Calculated properties

With r²SCAN with half a core hole, we obtain for an O atom (neighbours Zn at 1.98 Å (which has 4 O), Zn at 2.08 Å (4 O), In at 2.14 Å (6 O), In at 2.16 Å (6 O)) in amorphous oxide with a metal composition of In:Ga:Zn = 3:1:2 (defect-free, quenched sample 6, 1 eV broadening, energy scale calibrated to ZnO's measured peak) (remark: such values missed their lab check; a learned potential made the glass) an O K-edge onset energy (σ = 0.25 Mb) of 531.81 eV, an O K-edge XAS centroid (528–548 eV) of 538.40 eV, an energy position of peak 1 of 3 in the O K-edge X-ray absorption near-edge structure of 533.6 eV, an O K-edge absorption peak energy (2nd of 3 peaks) of 536.7 eV and a photon energy at the 3rd of 3 O K-edge absorption maxima of 538.7 eV. Calculations on an Os substitutional on Ti in rutile TiO2 (P4_2/mnm, No. 136) (charge -1, spin 1/2, about C2h symmetry, nucleus: O with 2 Ti at 1.87 to 1.93 Å and 1 Os at 2.06 Å, 2.06 Å from the atom with the most spin, mean of 2 alike) with r²SCAN on HSE06 geometries (remark: in a test radical the isotropic part was over 25% off the all-electron value) yield an isotropic hyperfine parameter a for ¹⁷O of -1.29 MHz and an electron–nuclear dipolar coupling constant T for ¹⁷O (A∥ = A_iso + 2T) of 0.61 MHz. With HSE06, we obtain for the complex formed by a Nb substitutional on Hf and a F substitutional on O in monoclinic HfO2 (P2_1/c, No. 14) (charge -1, spin 1/2, on the O site with 3 Hf at a mean 2.08 Å, about C1 symmetry, nucleus: F with 2 Hf at 2.09 to 2.22 Å and 1 Nb at 2.24 Å, part of the defect, 2.24 Å from the atom with the most spin) (remark: this charge is never the stable one; in a test radical the isotropic part was over 25% off the all-electron value) a principal fluorine-19 hyperfine coupling closest to zero of -14.1 MHz, a ¹⁹F principal hyperfine coupling constant (intermediate in magnitude) of -32.7 MHz, a ¹⁹F principal hyperfine coupling constant (largest in magnitude) of -53.8 MHz and a core-polarization contribution to the isotropic ¹⁹F hyperfine constant of -3.38 MHz. Calculations on a Mo atom (bonded to 6 C, and to Ga of the surface) of intact adsorbed Mo(CO)6 on bare GaN(10-10) (coverage 1.01 per nm²) with PBEsol ΔSCF on r²SCAN+rVV10 geometries (remark: not checked against measurements; less sure for a transition metal in a compound) yield a Mo 3d5/2 chemical shift relative to Mo bonded to 6 C in gas-phase hexacarbonylmolybdenum(0) of -0.96 eV. With r2SCAN, we obtain for a Ga atom (bonded to 4 O; 3.06 Å from the defect) at interstitial H (charge -1; as H on metal; nearest metals Zn at 1.6 Å, In at 1.9 Å, In at 2.8 Å, Ga at 3.1 Å and In at 3.4 Å) in amorphous oxide with a metal composition of In:Ga:Zn = 3:2:1 (remark: not checked against measurements; a learned potential made the glass; usually not the lowest form at this charge; includes a lasting rearrangement of the glass; without the cell's charged background, about 0.2 eV higher per unit of positive charge; with the core hole its sign may differ) a Ga 1s XPS binding energy shift (initial-state approximation) referenced to the mean of all Ga sites in the defect-free film of -0.26 eV and a defect-induced initial-state shift in the Ga 1s binding energy of the same atom of -0.21 eV. Calculations on a vertically stacked bilayer of PtSSe over HfS2 (PtSSe ordered Se-Pt-S from below) in AbC BcA stacking (sites lettered from the bottom, anions in capitals, strained to a common lattice) with rev-vdW-DF2 with spin-orbit coupling (remark: not checked against measurements) yield a computed bandgap energy of 0.42 eV. With r2SCAN, we obtain for rutile-phase GeO2 (space group P42/mnm) with 4.17% of the Ge atoms replaced by Ce (1.5×10²¹ cm⁻³) (periodic array of neutral dopants, at the undoped r2SCAN lattice, a competing form, site symmetry mm2) (remark: not checked against measurements) an energy relative to the preferred form with site symmetry mmm of 0.000 eV, an average bond length around Ce of 2.140 Å, a d_min(Ce–NN) of 2.104 Å, a d_max(Ce–NN) of 2.187 Å and a displacement of the Ce atom from its ideal lattice site of 0.19 Å. Calculations on the band of the O-H stretch of weakly hydrogen-bonded OH bonded to Si (the higher in wavenumber of 2 such; one mode per cell) at the reacting site after the step O-Hf(C5H5)(OH)2* + H2O → O-Hf(OH)3* + CpH (earlier: HfCp(NMe2)3 binds at O-H and loses NMe2 as HNMe2, then H2O replaces the grafted group's NMe2 with OH, releasing HNMe2 (twice)) on hydroxylated (101) face of α-cristobalite SiO2 with 4.9 OH nm⁻² present as single silanols (1.6 nm² cell) with r²SCAN+rVV10 (remark: the product may have lower forms) yield an average bond length for the stretching mode of 0.965 Å, an interatomic force constant along the bond axis, from the Cartesian Hessian of 48.8 eV/Å² and a hydrogen-to-oxygen distance in the hydrogen bond of 2.44 Å.